According to HSE06, F6 Tc1 Zn1 (space group R-3, rhombohedral) has a theoretical band gap of 4.19 eV.
At the r²SCAN+U level, Cr1 F6 Li1 Mg1 (space group P-31c, trigonal) shows a heat of formation of -3.36 eV per atom.
According to r²SCAN+rVV10, Hg1 La1 Rb1 Se3 (space group Cmcm, orthorhombic) has a minimum mercury–selenium bond distance d$_{min}$ of 2.61 Å, a minimum lanthanum–selenium bond distance d$_{min}$ of 3.03 Å and a minimum rubidium–selenium bond distance d$_{min}$ of 3.44 Å.
According to r²SCAN+rVV10, In1 Se2 Ta4 Te6 (space group Imm2, orthorhombic) has an electron band mass of 1.90 m₀.
According to HSE06, C$_{12}$H$_{10}$Br$_{2}$O$_{6}$ (space group P2$_{1}$/c, monoclinic) has a theoretical band gap of 2.80 eV.
According to HSE06, O9 V3 Y2 (space group P2$_{1}$, monoclinic) has a theoretical band gap of 2.08 eV.
According to r²SCAN, Hf6 N1 (space group P-31c, trigonal) has an electric field gradient V$_{zz}$ at Hf of -21.5 ×10²¹ V/m², an asymmetry parameter of the electric field gradient at Hf of 0.30, a Hf NQCC (absolute value) of 1748 MHz, a highest ν$_{NQR}$(Hf) of 371 MHz, an electric field gradient V$_{zz}$ at N of -0.24 ×10²¹ V/m² and an asymmetry parameter of the electric field gradient at N of 0.00.
According to r²SCAN, Ag6 Ga3 La2 (space group P-62m, hexagonal) has an average Bader charge of La of 1.53 e, an average Bader charge of Ag of -0.41 e and an average Bader charge of Ga of -0.21 e.
At the r²SCAN+rVV10 level, C$_{13}$H$_{14}$Cl$_{2}$N$_{2}$O$_{2}$RuS (space group P-1, triclinic) shows a C 2p PDOS per atom integrated over occupied states of 2.9, an occupied C 2p band center relative to the valence band maximum of -5.04 eV, an O 2p PDOS per atom integrated over occupied states of 4.4, an occupied O 2p band center relative to the valence band maximum of -5.29 eV, a S 3p PDOS per atom integrated over occupied states of 2.7 and an occupied S 3p band center relative to the valence band maximum of -4.90 eV.
At the r²SCAN+rVV10 level, K1 Se1 Te1 Y1 (space group R3m, rhombohedral) shows a K 3p PDOS per atom integrated over occupied states of 6.0, an occupied K 3p band center relative to the valence band maximum of -13.75 eV, an Y 4d PDOS per atom integrated over occupied states of 1.8, a Te 5s PDOS per atom integrated over occupied states of 1.7, an occupied Te 5s band center relative to the valence band maximum of -10.03 eV and a Te 5p PDOS per atom integrated over occupied states of 4.8.
At the r²SCAN level, Mg1 Ni15 Sn4 (space group P4/mmm, tetragonal) shows a μ_0M_s of 0.11 T and a DOS spin polarization at E$_{F}$ of -63 %.
At the r²SCAN+rVV10 level, As1 Ba1 Ga2 (space group Cm, monoclinic) shows a Ba-5d N(E$_{F}$) per eV per Ba atom of 0.065, a Ga-4s N(E$_{F}$) per eV per Ga atom of 0.012, a Ga-4p N(E$_{F}$) per eV per Ga atom of 0.065, an As-4s N(E$_{F}$) per eV per As atom of 0.007 and an As-4p N(E$_{F}$) per eV per As atom of 0.043.